Calculated properties

Ba2Pd4CuGe3 (P-4m2, tetragonal) by DFT-r2SCAN -> formation energy -0.6 eV atom⁻¹
ludwigite-type Ni2AlO2(BO3) by r2SCAN+U -> formation energy -2.3 eV atom⁻¹
Rb2Ce2Fe4O9 (Cmmm, orthorhombic) by r2SCAN+U -> formation energy -2.3 eV atom⁻¹
Ca2NiCu4Ga3 (P-4m2) by DFT-r2SCAN -> formation energy -0.2 eV atom⁻¹